crystal; system; method; remark; result
a Ge dangling bond (backed by three Ge) near the interface of GeO2 on Ge(001); 0.9 Å into the Ge from interface 1, total charge 0, reaction: Ge-H + HF → Ge-F + H2; r2SCAN+rVV10 + transition-state theory with a kT/h prefactor; "one path at one site in one model; not checked against measurements"; "log₁₀ of the forward reaction rate (s⁻¹) including zero-point energy at 125 °C -7.1; log₁₀ of the forward reaction rate (s⁻¹) including zero-point energy at 400 °C 1.3; decadic logarithm of the ZPVE-corrected rate constant of the reverse reaction in s⁻¹ at 125 °C -4.9; decadic logarithm of the ZPVE-corrected rate constant of the reverse reaction in s⁻¹ at 400 °C 2.6"
an O vacancy near the interface of orthorhombic Hf0.5Zr0.5O2(100) on amorphous SiO2; 5.0 Å into the amorphous SiO2 from interface 1, total charge 0, reaction: Si-Si + H2O → Si-OH + H-Si; HSE06 + transition-state theory with a kT/h prefactor; "one path at one site in one model; may include a change elsewhere in the stack; the start differs between HSE06 and r2SCAN; not checked against measurements"; "log₁₀ of the forward reaction rate (s⁻¹) including zero-point energy at 125 °C -4.0; log₁₀ of the forward reaction rate (s⁻¹) including zero-point energy at 400 °C 3.2"
regular O site near the interface between amorphous In2O3 and amorphous HfO2 on top of it; 6.5 Å into the amorphous In2O3 from interface 1, total charge +1, reaction: O-H → H on another O, sought towards the channel's middle; HISS + transition-state theory with a kT/h prefactor; "one path at one site in one model; the reactants have a lower arrangement; not checked against measurements"; "log₁₀ of the forward reaction rate (s⁻¹) including zero-point energy at 125 °C 7.1; log₁₀ of the forward reaction rate (s⁻¹) including zero-point energy at 400 °C 9.7"
regular Si-N bond near the interface of nitrided SiO2 on 4H-SiC(11-20); 0.8 Å into the 4H-SiC from interface 1, total charge 0, reaction: among the atoms of Si-N + HF, a step that breaks F-H and forms Si-F and N-H; HSE06 + transition-state theory with a kT/h prefactor; "one path at one site in one model; a more direct path may be much lower; not checked against measurements"; "log₁₀ of the forward reaction rate (s⁻¹) including zero-point energy at 125 °C -5.6; log₁₀ of the forward reaction rate (s⁻¹) including zero-point energy at 400 °C 2.2; decadic logarithm of the ZPVE-corrected rate constant of the reverse reaction in s⁻¹ at 125 °C 1.0; decadic logarithm of the ZPVE-corrected rate constant of the reverse reaction in s⁻¹ at 400 °C 6.1"
O vacancy near the amorphous HfO2/amorphous Al2O3 interface; 5.5 Å into the amorphous HfO2 from interface 1, total charge +1, reaction: H in the O vacancy → the vacancy + H on a nearby anion; HISS + transition-state theory with a kT/h prefactor; "one path at one site in one model; not checked against measurements"; "log₁₀ of the forward reaction rate (s⁻¹) including zero-point energy at 125 °C -28.5; log₁₀ of the forward reaction rate (s⁻¹) including zero-point energy at 400 °C -11.4; decadic logarithm of the ZPVE-corrected rate constant of the reverse reaction in s⁻¹ at 125 °C 0.3; decadic logarithm of the ZPVE-corrected rate constant of the reverse reaction in s⁻¹ at 400 °C 5.7"
host Al-O bond close to the interface of an amorphous Al2O3 film on amorphous SiO2; 0.6 Å into the amorphous Al2O3 from interface 1, total charge 0, reaction: Al-O + H2O → Al-OH + H-O; HSE06 + transition-state theory with a kT/h prefactor; "one path at one site in one model; the bonds that change differ from those named; an end point may not be fully relaxed; more than one step, with one saddle converged; not checked against measurements"; "log₁₀ of the forward reaction rate (s⁻¹) including zero-point energy at 125 °C -1.4; log₁₀ of the forward reaction rate (s⁻¹) including zero-point energy at 400 °C 4.7"
regular Al-Sn bond near the interface of amorphous Al2O3 on SnO(001); 0.7 Å into the SnO from interface 1, total charge 0, reaction: Al-Sn + H2O → Al-OH + H-Sn; HISS + transition-state theory with a kT/h prefactor; "one path at one site in one model; an end point may not be fully relaxed; the reactants have a lower arrangement; not checked against measurements"; "log₁₀ of the forward reaction rate (s⁻¹) including zero-point energy at 125 °C -12.2; log₁₀ of the forward reaction rate (s⁻¹) including zero-point energy at 400 °C -1.7"
a Si dangling bond (backed by two O and one Si) near the interface of SiO2 on Si(111); 1.4 Å into the amorphous SiO2 from interface 1, total charge 0, reaction: Si• + H2 → Si-H + H; r2SCAN + transition-state theory with a kT/h prefactor; "one path at one site in one model; the released atom ends up bonded, not free; an end point may not be fully relaxed; more than one step, with one saddle converged; the same calculation in HSE06 missed its lab check"; "log₁₀ of the forward reaction rate (s⁻¹) including zero-point energy at 125 °C 7.4; log₁₀ of the forward reaction rate (s⁻¹) including zero-point energy at 400 °C 9.9"
a regular Si-N bond near the interface of Si3N4 on the polar faces of GaN; 1.1 Å into the amorphous Si3N4 from interface 2, the N face, (000-1), of GaN against Si3N4, total charge 0, reaction: Si-N + H2 → Si-H + H-N; RPBE + transition-state theory with a kT/h prefactor; "one path at one site in one model; the bonds that change differ from those named; not checked against measurements"; "log₁₀ of the forward reaction rate (s⁻¹) including zero-point energy at 125 °C -19.9; log₁₀ of the forward reaction rate (s⁻¹) including zero-point energy at 400 °C -6.3; decadic logarithm of the ZPVE-corrected rate constant of the reverse reaction in s⁻¹ at 125 °C -12.7; decadic logarithm of the ZPVE-corrected rate constant of the reverse reaction in s⁻¹ at 400 °C -2.0"
a regular Si-Si bond near the interface of SiO2 on Si0.5Ge0.5(001) strained to Si; 1.6 Å into the Si0.5Ge0.5 from interface 1, total charge 0, reaction: Si-Si + HF → Si-F + H-Si; r2SCAN + transition-state theory with a kT/h prefactor; "one path at one site in one model; not checked against measurements"; "log₁₀ of the forward reaction rate (s⁻¹) including zero-point energy at 125 °C -9.2; log₁₀ of the forward reaction rate (s⁻¹) including zero-point energy at 400 °C 0.1"
O vacancy near the amorphous HfO2/amorphous In3GaZn2O8 interface; 2.9 Å into the amorphous In3GaZn2O8 from interface 1, total charge +2, reaction: H in the O vacancy + H on a nearby anion → the vacancy + H2; HSE06 + transition-state theory with a kT/h prefactor; "one path at one site in one model; not checked against measurements"; "log₁₀ of the forward reaction rate (s⁻¹) including zero-point energy at 125 °C 4.3; log₁₀ of the forward reaction rate (s⁻¹) including zero-point energy at 400 °C 8.0; decadic logarithm of the ZPVE-corrected rate constant of the reverse reaction in s⁻¹ at 125 °C 7.7; decadic logarithm of the ZPVE-corrected rate constant of the reverse reaction in s⁻¹ at 400 °C 10.1"
a Si dangling bond (backed by two Si and one O) near the interface of SiO2 on Si0.75Ge0.25(001) strained to Si; 0.7 Å into the Si0.75Ge0.25 from interface 2, total charge 0, reaction: Si-H → H in one of that atom's back bonds; HISS + transition-state theory with a kT/h prefactor; "one path at one site in one model; the same calculation in HSE06 missed its lab check"; "log₁₀ of the forward reaction rate (s⁻¹) including zero-point energy at 125 °C -14.0; log₁₀ of the forward reaction rate (s⁻¹) including zero-point energy at 400 °C -2.8"
O vacancy near the amorphous La2O3/amorphous SiO2 interface; 1.8 Å into the amorphous La2O3 from interface 1, total charge +2, reaction: H in the O vacancy + H on a nearby anion → the vacancy + H2; HSE06 + transition-state theory with a kT/h prefactor; "one path at one site in one model; an end point may not be fully relaxed; may include a change elsewhere in the stack; not checked against measurements"; "log₁₀ of the forward reaction rate (s⁻¹) including zero-point energy at 125 °C 5.4; log₁₀ of the forward reaction rate (s⁻¹) including zero-point energy at 400 °C 8.7"
regular Al-O bond near the interface of Al2O3 on As-terminated In0.5Ga0.5As(001); 1.0 Å into the amorphous Al2O3 from interface 1, the upper As-terminated (001) face of In0.5Ga0.5As against Al2O3, total charge 0, reaction: Al-O + HF → Al-F + H-O; r2SCAN + transition-state theory with a kT/h prefactor; "one path at one site in one model; the bonds that change differ from those named; not checked against measurements"; "log₁₀ of the forward reaction rate (s⁻¹) including zero-point energy at 125 °C -0.1; log₁₀ of the forward reaction rate (s⁻¹) including zero-point energy at 400 °C 5.4; decadic logarithm of the ZPVE-corrected rate constant of the reverse reaction in s⁻¹ at 125 °C 3.8; decadic logarithm of the ZPVE-corrected rate constant of the reverse reaction in s⁻¹ at 400 °C 7.7"
HfO2/SiO2/Si(110); Si dangling bond (backed by three Si, a centre of the Pb family) near the interface, 0.7 Å into the Si from interface 1, the upper (110) face of Si against SiO2, total charge 0, reaction: Si• + H2 → Si-H + H; HSE06 + transition-state theory with a kT/h prefactor; "one path at one site in one model; an end point may not be fully relaxed; this method missed its lab check"; "log₁₀ of the forward reaction rate (s⁻¹) including zero-point energy at 125 °C 1.5; log₁₀ of the forward reaction rate (s⁻¹) including zero-point energy at 400 °C 6.4"
an O vacancy near the interface of amorphous SiO2 on β-Ga2O3(-201); 1.0 Å into the β-Ga2O3 from interface 1, total charge +1, reaction: H in the O vacancy → the vacancy + H on a nearby anion; HSE06 + transition-state theory with a kT/h prefactor; "one path at one site in one model; not checked against measurements"; "log₁₀ of the forward reaction rate (s⁻¹) including zero-point energy at 125 °C -8.1; log₁₀ of the forward reaction rate (s⁻¹) including zero-point energy at 400 °C 0.7; decadic logarithm of the ZPVE-corrected rate constant of the reverse reaction in s⁻¹ at 125 °C -17.0; decadic logarithm of the ZPVE-corrected rate constant of the reverse reaction in s⁻¹ at 400 °C -4.5"
N vacancy close to the GaN(0001)/Al2O3 interface; 4.1 Å into the GaN from interface 1, the Ga face, (0001), of GaN against Al2O3, total charge +2, reaction: H in the N vacancy → the vacancy + H on a nearby anion; r2SCAN + transition-state theory with a kT/h prefactor; "one path at one site in one model; not checked against measurements"; "log₁₀ of the forward reaction rate (s⁻¹) including zero-point energy at 125 °C -15.8; log₁₀ of the forward reaction rate (s⁻¹) including zero-point energy at 400 °C -3.8"
a Ga dangling bond (backed by three N) near the interface of Al2SiO5 on GaN(0001); 0.9 Å into the GaN from interface 1, the Ga face, (0001), of GaN against Al2SiO5, total charge 0, reaction: Ga• + H2 → Ga-H + H; RPBE + transition-state theory with a kT/h prefactor; "one path at one site in one model; the released atom ends up bonded, not free; not checked against measurements"; "log₁₀ of the forward reaction rate (s⁻¹) including zero-point energy at 125 °C 6.5; log₁₀ of the forward reaction rate (s⁻¹) including zero-point energy at 400 °C 9.3"
a Si dangling bond (backed by two Ge and one O) near the interface of HfO2/SiO2 on Si0.75Ge0.25(001) strained to Si; 0.4 Å into the Si0.75Ge0.25 from interface 4, the lower (001) face of Si0.75Ge0.25 against SiO2, total charge 0, reaction: Si-F + H2O → Si-OH + HF; r2SCAN + transition-state theory with a kT/h prefactor; "one path at one site in one model; not checked against measurements"; "log₁₀ of the forward reaction rate (s⁻¹) including zero-point energy at 125 °C -16.9; log₁₀ of the forward reaction rate (s⁻¹) including zero-point energy at 400 °C -4.5; decadic logarithm of the ZPVE-corrected rate constant of the reverse reaction in s⁻¹ at 125 °C 8.9; decadic logarithm of the ZPVE-corrected rate constant of the reverse reaction in s⁻¹ at 400 °C 10.8"
ordinary In-O bond in the near-interface region of a-SiO2 on a-InGaZnO4, model 2; 0.4 Å into the amorphous SiO2 from interface 1, total charge 0, reaction: In-O + HF → In-F + H-O; r2SCAN + transition-state theory with a kT/h prefactor; "one path at one site in one model; the bonds that change differ from those named; not checked against measurements"; "log₁₀ of the forward reaction rate (s⁻¹) including zero-point energy at 125 °C -3.0; log₁₀ of the forward reaction rate (s⁻¹) including zero-point energy at 400 °C 3.7"
O vacancy near the amorphous La2O3/amorphous HfO2 interface; 0.5 Å into the amorphous La2O3 from interface 1, total charge +1, reaction: H in the O vacancy → the vacancy + H on a nearby anion; HSE06 + transition-state theory with a kT/h prefactor; "one path at one site in one model; not checked against measurements"; "log₁₀ of the forward reaction rate (s⁻¹) including zero-point energy at 125 °C -26.3; log₁₀ of the forward reaction rate (s⁻¹) including zero-point energy at 400 °C -10.0; decadic logarithm of the ZPVE-corrected rate constant of the reverse reaction in s⁻¹ at 125 °C 8.4; decadic logarithm of the ZPVE-corrected rate constant of the reverse reaction in s⁻¹ at 400 °C 10.5"
Si4O5N2 on Si(001); Si dangling bond (backed by three Si, a centre of the Pb family) near the interface, 0.9 Å into the Si from interface 1, total charge 0, reaction: Si-H → bare Si + H on a nearby anion; r2SCAN + transition-state theory with a kT/h prefactor; "one path at one site in one model; the same calculation in HSE06 missed its lab check"; "log₁₀ of the forward reaction rate (s⁻¹) including zero-point energy at 125 °C -11.3; log₁₀ of the forward reaction rate (s⁻¹) including zero-point energy at 400 °C -1.2; decadic logarithm of the ZPVE-corrected rate constant of the reverse reaction in s⁻¹ at 125 °C 6.4; decadic logarithm of the ZPVE-corrected rate constant of the reverse reaction in s⁻¹ at 400 °C 9.3"
host Ga-O bond close to the interface of an amorphous Al2O3 film on amorphous In3GaZn2O8; 0.4 Å into the amorphous Al2O3 from interface 1, total charge 0, reaction: Ga-O + HF → Ga-F + H-O; r2SCAN+rVV10 + transition-state theory with a kT/h prefactor; "one path at one site in one model; not checked against measurements"; "log₁₀ of the forward reaction rate (s⁻¹) including zero-point energy at 125 °C 9.8; log₁₀ of the forward reaction rate (s⁻¹) including zero-point energy at 400 °C 11.3"
an O vacancy near the interface of amorphous HfO2 on amorphous InGaZn4O7; 2.0 Å into the amorphous InGaZn4O7 from interface 2, total charge +1, reaction: H in the O vacancy → the vacancy + H on a nearby anion; HSE06 + transition-state theory with a kT/h prefactor; "one path at one site in one model; may include a change elsewhere in the stack; not checked against measurements"; "log₁₀ of the forward reaction rate (s⁻¹) including zero-point energy at 125 °C -10.6; log₁₀ of the forward reaction rate (s⁻¹) including zero-point energy at 400 °C -0.8; decadic logarithm of the ZPVE-corrected rate constant of the reverse reaction in s⁻¹ at 125 °C -5.6; decadic logarithm of the ZPVE-corrected rate constant of the reverse reaction in s⁻¹ at 400 °C 2.2"